Simulation summary

Q: What does GGA-PBEsol give for the (110) surface of Co2PtNiAl2 (P4mm) (5.9 Å film)?
A: The E_surf is 2.23 J/m².

Task: estimate the WC result for a neutral P interstitial in In2GaP3 (Pmn21) (24-atom cell, from the pure elements).
Answer: E_form 2.74 eV

Q: What does r²SCAN+D3(BJ) give for trigonal Zr10Si7 (#162)?
A: The density of states within about 0.4 eV of the Fermi energy is 0.547 states/eV per atom.

Task: estimate the r²SCAN result for the (11-20) surface of KPtO6I (P312) (10.4 Å film).
Answer: E_surf 1.09 J/m²

Q: What does GGA-PBEsol give for tetragonal PrRu2Ge2 (#139)?
A: The cell parameter a is 4.228 Å and the unit-cell edge length c is 9.895 Å.
In the lab, PrRu2Ge2 (I4/mmm) shows a = 4.263, c = 10.022 Å (CeAl2Ga2 type).

Task: estimate the r²SCAN result for Gd_{Ba} in rocksalt barium monoxide (substituted fraction x = 1/16) (remark: doubtful).
Answer: total spin magnetic moment of the cell 7.777 μ_B and maximum spin magnetic moment on a single atom 6.956 μ_B

Task: estimate the GGA-PBEsol result for orthorhombic Zr3IrN (#63).
Answer: density of states within about 0.4 eV of the Fermi energy 0.621 states/eV per atom

Task: estimate the r²SCAN result for neutral V_{Sr} in tetragonal Sr2Pt3InGe4 (#115) (30-atom supercell).
Answer: density of states within about 0.4 eV of the Fermi energy 0.420 states/eV per atom

Task: estimate the r²SCAN result for tetragonal Hf2FeN2 (#139).
Answer: net magnetic moment μ 0.29 μB per atom

Q: What does GGA-PBEsol give for orthorhombic Ca2Zn2CuAl (#63)?
A: The speed of sound (shear waves, polycrystal) is 2.880 km/s and the Debye temperature derived from elastic moduli is 358.1 K.

Q: What does r²SCAN-L give for the (110) surface of Ir2ZnAl (Fm-3m) (10.6 Å film) (remark: doubtful: it includes the strain energy of another functional's geometry)?
A: The E_surf is 2.04 J/m².

Task: estimate the r²SCAN+rVV10 result for orthorhombic ScZr2Fe (#62).
Answer: density of states within about 0.4 eV of the Fermi energy 1.022 states/eV per atom

Task: estimate the OFR2 result for tetragonal Pd3AuCu4Sn4 (#107) (remark: doubtful: it includes the strain energy of another functional's geometry).
Answer: E_form -0.18 eV per atom

Q: What does SevenNet-l3i5 (machine-learned potential) give for Fe10Ga5Sn (Immm)?
A: The Debye temperature derived from elastic moduli is 283.1 K.

Q: What does GGA-PBEsol give for neutral V_{Ir} in hexagonal WMoIr3Co3 (#187) (24-atom supercell, referenced to the pure elements)?
A: The E_form is 3.03 eV.

Q: What does LDA give for a two-dimensional (2D) nanosheet of monoclinic Mo2Se3Te (#10) (layer count 1) (remark: doubtful)?
A: The electron affinity is 4.25 eV.

Task: estimate the GGA-PBEsol result for hexagonal Sc3PtGa5 (#189).
Answer: E_form -0.84 eV per atom

Task: estimate the vdW-DF3-opt2 result for the (110) tetragonal GaAl4N5 surface (#87) (13.7 Å thick film).
Answer: IP 5.42 eV

Q: What does MS-B86bl give for orthorhombic Na4TlI5 (#71) (remark: doubtful: it includes the strain energy of another functional's geometry)?
A: The E_form is -1.18 eV per atom.

Task: estimate the BEEF-vdW result for In_{Sn} (next to 2 Si and 2 Sn) in orthorhombic Sn3Ge8Si (#25) (substituted fraction x = 1/12).
Answer: calculated highest occupied to lowest unoccupied eigenvalue gap 0.000 eV

Task: estimate the GGA-PBEsol result for rhombohedral Co2PtNi2 (#166).
Answer: lowest zone-center optical phonon frequency (negative if imaginary) 72.88 cm-1

Task: estimate the HSEsol result for the (100) α-vanadia surface (#59) (8.8 Å thick film).
Answer: electron affinity 5.32 eV
As measured, V2O5 (Pmmn) has an electron affinity of 6.46 eV.

Q: What does GGA-PBEsol give for neutral Pt_{i} in trigonal TiPt3Si6 (#156) (30-atom supercell)?
A: The density of states within about 0.4 eV of the Fermi energy is 0.352 states/eV per atom.

Q: What does N12-SX give for SrAgO2 (C2/m)?
A: The calculated energy band gap is 1.60 eV.